DFT results

Calculations on interstitial N₂ in amorphous In-Zn-O (In:Zn = 2:1) with HISS (remark: a learned potential made the glass; not checked against measurements; a lower hop is often missed; one hop doesn't show how mobile it is) yield a standard deviation across sites adjoining voids of the lowest barrier height ΔE‡ for one-step relocation of N₂ (net charge 0) of 0.60 eV.
Calculations on F⁻-induced Si–N bond scission in SiF₃-N(SiH₃)₂ (a cluster representing silicon nitride) in water (1 further explicit water, etchant at 1 mol/L, an alternative to the lowest path found, associative path) with PBE0-D3(BJ)/SMD//B3LYP-D4 (remark: this method missed its lab check; rough, as a constrained structure stands in for a saddle; with so few waters the barrier may be far off; ωB97M-V's Si-N barriers are far below those from measured etch rates) yield a ΔG‡ at 25 °C (maximum rise in G from the reactants or any prior minimum) of 73.9 kJ mol⁻¹.
Calculations on the reaction NH3* → NH2* + H* on Mo(321) precovered with 1.2 PhEt per nm² (1.67 nm² cell, PhEt: ethylbenzene) with rev-vdW-DF2 yield a N–H distance in the transition state, breaking bond of 1.36 Å, an absolute value of the transition-state imaginary frequency, frozen slab of 1244 cm⁻¹, a net atomic Bader charges summed over the adsorbate in the transition state of -0.31 e and a ZPE(TS) − ZPE(reactant state) of -0.16 eV.
Calculations on Mn on the Al site at the coincidence interface between Al₃Sc(111) and N-terminated TaN(0001) in the WC structure (one solute atom per 0.87 nm², matched at 1:4 surface cells, rotated by 0°, TaN strained by -1.6% and -1.6%) with RPBE (remark: not checked against measurements; an idealized interface, with no sites tried inside the TaN) yield a min E_seg vs. substitutional solute in bulk Al₃Sc (E_seg < 0: segregation favored) of -0.01 eV.
With HSE06 on r²SCAN geometries, we obtain for an O atom (bonded to 3 In and 1 Zn; 2.47 Å from the defect) at an O vacancy holding one H (charge -1; as H on metal; the missing O was bonded to 3 In; nearest metals In at 1.7 Å, In at 1.9 Å, In at 2.3 Å, Zn at 3.0 Å and In at 3.8 Å) in amorphous In-Zn-O with In:Zn = 5:1 (remark: such values missed their lab check; a learned potential made the glass; it may ionize in a larger cell; metals trap two of the electrons, and in HSE06 such forms are almost never as stable as charge +1) a ¹⁷O C_Q of 2.06 MHz.
With r²SCAN+rVV10, we obtain for one Br atom on free-standing monolayer h-BN with a four-atom hole (one N and its three neighbours) (remark: r2SCAN+rVV10 missed the one such barrier measured; bonds of the sheet break open; the top is no saddle, but the path's highest minimum; only between two bound sites, not for getting free; leaving the opening costs more) an energy barrier for crossing the sheet from the most stable site of 0.92 eV.
Calculations on the etch step (*N)2(*NH)Si(OH) + H2O(g) + H2O(g) → (*N)(*NH)Si(OH)2 + *NH + H2O(g) (H2O breaking the Si-N back bond (to *N), with a second H2O as the proton's relay) on β-Si₃N₄(0001) surface with 6.0 OH groups and 6.0 NH groups per nm² (1.50 nm² cell) with transition-state theory on RPBE//r²SCAN+rVV10 (remark: r2SCAN+rVV10 missed its lab check on barriers; the surface is metastable, as it has a lower form) yield a decadic logarithm of the barrier-crossing rate constant in s⁻¹ from the adsorbed state at 25 °C of -27.1, a decadic logarithm of the barrier-crossing rate constant in s⁻¹ from the adsorbed state at 250 °C of -10.6 and a decadic logarithm of the barrier-crossing rate constant in s⁻¹ from the adsorbed state at 600 °C of -1.9.
Calculations on a surface Ge atom (bonded to 3 Ge, and to Mo of the adsorbate; level with the adsorbate-free surface's top heavy atom) beside the adsorbed product of the step Ge-H* + MoO2Cl2 → Ge-MoO2Cl* + HCl on H–Ge(111) (one Ge–H bond per top-layer atom) (coverage 0.80 per nm²) with r²SCAN+rVV10 (remark: the product may have lower forms) yield a germanium–germanium bond length of 2.45 Å and a Ge(surface)-Mo(adsorbate) bond distance of 2.57 Å.
Calculations on an O atom (neighbours Ga at 1.88 Å (which has 5 O), Ga at 1.91 Å (5 O), In at 2.20 Å (6 O), In at 2.46 Å (6 O)) in amorphous In-Ga-O with In:Ga = 2:1 (defect-free, quenched sample 7, 1 eV broadening, energy scale calibrated to ZnO's measured peak) with r²SCAN with a full core hole (remark: not checked against measurements; a learned potential made the glass) yield a peak absorption cross section at the oxygen K edge (1st peak out of 3) of 1.25 Mb, an O K-edge XAS intensity at the top of peak 2 of 3 (as a cross section) of 0.73 Mb and a σ_peak (O K-edge XAS, peak 3 of 3) of 0.64 Mb.
With r2SCAN, we obtain for an O atom (bonded to 2 In and 2 Ga; 3.29 Å from the defect) at an O vacancy holding one H (charge -1; as H on metal; the missing O was bonded to 2 In and 1 Ga; nearest metals In at 1.6 Å, Ga at 1.8 Å, In at 2.5 Å, Ga at 3.1 Å and Ga at 3.3 Å) in amorphous In-Ga-O with In:Ga = 1:2 (remark: such values missed their lab check; a learned potential made the glass; metals trap two of the electrons, and in HSE06 such forms are almost never as stable as charge +1) a ¹⁷O C_Q of 1.48 MHz and an EFG tensor asymmetry of 0.64.
Calculations on randomly distributed substitutional Mo on Rh sites in Rh [#225] (5.8 per 100 lattice sites, atoms at rest, averaged over directions) with LDA + Kubo-Greenwood on PBEsol geometries yield a residual resistivity ρ_0 of 11.8 μΩ-cm and a residual electrical resistivity normalized by defect concentration of 2.0 μΩ cm per % of sites.
With r²SCAN+rVV10, we obtain for a neutral Al atom on Ga's site in clean GaAs(001)-c(4×4)β, strained by +3.0% in its plane (1.35 nm² cell) an average bond length between Al in the third atomic layer and its host neighbors of 2.53 Å, a d̄_Al-host, fifth atomic layer of 2.48 Å, a mean length of the Al atom's bonds to the host (in the seventh atomic layer) of 2.48 Å and a mean Al–host bond length in the ninth atomic layer of 2.48 Å.